Calculations on InBi3SSeTe4 (Cm) with rVV10 yield a cell volume per atom of 32.6 Å³ per atom.
With r2SCAN, we obtain for intermetallic VMnFeAl (F-43m) (remark: doubtful) a computed band gap Eg of 0.00 eV.
With PBEsol, we obtain for intermetallic LaPd4Ga (Cmmm) a near-Fermi-level density of states (DOS, window half-width ≈ 0.4 eV) of 0.351 states/eV per atom, an arithmetic mean of the Voigt and Reuss shear moduli of 49.44 GPa, a polycrystalline Young's modulus (Hill) of 132.8 GPa and a polycrystalline Poisson's ratio ν (Hill average) of 0.343.
Calculations on a (110) slab of intermetallic MgMnAu2 (slab thickness of about 9 Å) with r2SCAN yield a net spin moment of 1.12 μ_B/atom.
Calculations on a neutral Si vacancy defect (next to 2 Hf, 1 Mo, 9 Si and 2 W) in hafnium tungsten molybdenum silicide HfWMo2Si8 (Cmmm) (simulation box of 24 atoms) with PBEsol (remark: doubtful: a label or description may not fit the structure that was computed) yield a near-Fermi-level density of states (DOS, window half-width ≈ 0.4 eV) of 0.382 states/eV per atom.
Calculations on a neutral Li vacancy defect in tetragonal antiperovskite Li2HOCl (40-atom cell, chemical potentials of the pure elements) with vdW-DF2 (remark: doubtful: it includes the strain energy of another functional's geometry) yield an E_f of 4.67 eV.
With r2SCAN, we obtain for the (10-10) surface plane of gadolinium palladium antimonide GdPdSb (P6_3mc) (film thickness 7.9 Å) an electron affinity (EA) of 4.38 eV.
With PET-OMat-S (machine-learned potential), we obtain for a neutral Li vacancy defect in sodium lithium iridium chloride Na2LiIrCl6 (R3) (40-atom cell, chemical potentials of the pure elements) an E_f of 3.00 eV.
Calculations on the titanium arsenide Ti4As3 (I-43d) with r2SCAN yield a near-Fermi-level density of states (DOS, window half-width ≈ 0.4 eV) of 0.772 states/eV per atom.
With r2SCAN, we obtain for intermetallic RhAuSn2(11-20) surface (P-3m1) (film thickness 10.4 Å) an E_surf of 1.05 J/m^2.
Calculations on the (11-20) surface plane of calcium magnesium phosphide CaMg5P4 (P-3m1) (film thickness 8.4 Å) with r²SCAN+D4 yield an electron affinity (EA) of 2.80 eV.
Calculations on the rubidium strontium antimonide RbSrSb (P4/nmm) with r2SCAN yield a cell volume per atom of 46.2 Å³ per atom.
With SOGGA, we obtain for a neutral Zn-on-vanadium antisite defect in intermetallic VMn2Zn (P4/mmm) (simulation box of 32 atoms) (remark: doubtful) a near-Fermi-level density of states (DOS, window half-width ≈ 0.4 eV) of 0.656 states/eV per atom, a spin polarization around the Fermi energy of -20.84 %, a net spin magnetisation per cell of 30.63 Bohr magnetons and a largest local spin magnetic moment μ_spin of 2.758 Bohr magnetons.
Calculations on a neutral Mg vacancy defect (next to 6 Mg, 4 Sc and 2 Zr) in intermetallic Mg3ScZr2 (C2/m) (simulation box of 36 atoms) with r2SCAN yield a mean radial shift ⟨Δr⟩ of the defect's first neighbours (negative if inward) of 0.002 Å and a maximum host-atom displacement of 0.051 Å.
With PBEsol, we obtain for Y2PoTe (P4/mmm) a bulk modulus B0 of 64 GPa.
With SG4, we obtain for wurtzite-stannite Cu2HgGeS4 (remark: doubtful: it includes the strain energy of another functional's geometry) a formation energy from the elements of -0.28 eV per atom.
With r²SCAN+D3(BJ)+SOC, we obtain for the tantalum boride TaB2 (I4_1/amd) a computed band gap Eg of 0.00 eV. Measurements on TaB2 (P6/mmm) find a band gap of 0 eV (metallic, no gap).
With r2SCAN, we obtain for the lutetium palladium platinum silicide Lu4PdPt3Si4 (C2) a near-Fermi-level density of states (DOS, window half-width ≈ 0.4 eV) of 0.511 states/eV per atom and a ΔH_mix relative to LuPtSi (I41md) and LuPdSi (I41md) of -0.304 meV per atom.
Calculations on Mg4Hf4SbAs3 (Amm2) with r2SCAN yield a polycrystalline transverse sound velocity of 2.450 km s⁻¹ and a Debye temperature (elastic) of 294.9 K.
With PBEsol, we obtain for a neutral Al-on-Cu antisite in TaCuAl2 (P4/mmm) (32-atom cell, from the pure elements) an E_f of 0.17 eV.
With HSE06, we obtain for intermetallic BaCaZn2Sn2(11-20) surface (P-3m1) (film thickness 7.0 Å) (remark: doubtful) a computed band gap Eg of 0.20 eV.
With r²SCAN+rVV10, we obtain for Bi2Sb4STe8 (Cm) a directionally averaged hole effective mass (harmonic mean) of 0.135 m_e.
With r2SCAN, we obtain for intermetallic Zr2AuZn(110) surface (P4/mmm) (film thickness 6.6 Å) a nearest-neighbor distance averaged over all atoms of 2.865 Å, a film thickness t from the outermost nuclear positions of 4.293 Å and a minimum interatomic distance of 2.811 Å.
With PBEsol, we obtain for the (110) surface plane of manganese iron germanide Mn2FeGe (F-43m) (film thickness 4.0 Å) a work function Φ of 4.34 eV.
With HSE06, we obtain for the (100) surface plane of gold indium tin antimonide Au4InSnSb2 (I4/mmm) (film thickness 5.6 Å) a computed band gap Eg of 0.00 eV.
Calculations on a Mo atom occupying an In lattice site in indium antimonide InSb (1 in every 16 substituted) with r2SCAN yield an energy of substitution of 3.05 eV.
Calculations on a Pd atom occupying a Co lattice site (site 1 of 2) in intermetallic Fe13Co2Ni (P4/mmm) (1 in every 4 substituted) with r²SCAN+rVV10 (remark: doubtful: it includes the strain energy of another functional's geometry) yield an energy of substitution of 0.47 eV.
With r2SCAN, we obtain for a neutral Al-on-Ga antisite defect (site 1 of 2) in indium gallium aluminum nitride InGa6AlN8 (P-4m2) (32-atom cell, chemical potentials of the pure elements) an E_f of -1.96 eV.
With r2SCAN, we obtain for intermetallic AuAg15In4 (P4/mmm) an a-axis lattice constant of 4.156 Å and a lattice parameter c of 21.00 Å.
Calculations on a neutral Mn vacancy defect (site 1 of 2) in ruthenium manganese sulfide RuMn3S6 (R-3) (simulation box of 30 atoms) with HSE06 (remark: not the ground state) yield a near-Fermi-level density of states (DOS, window half-width ≈ 0.4 eV) of 0.254 states/eV per atom, a spin polarization around the Fermi energy of 88.28 %, a net spin magnetisation per cell of 26 Bohr magnetons and a largest local spin magnetic moment μ_spin of 3.761 Bohr magnetons.
Calculations on S substituting for Se (site 2 of 3) in TiMoSe3Te (P3m1) (1 in 12) with r2SCAN (remark: doubtful: it includes the strain energy of another functional's geometry) yield an energy of substitution of -0.25 eV.
Calculations on a neutral Nb vacancy defect (site 3 of 3) in titanium niobium carbide TiNb5C3 (R3) (36-atom cell, chemical potentials of the pure elements) with r2SCAN yield an E_f of 5.09 eV.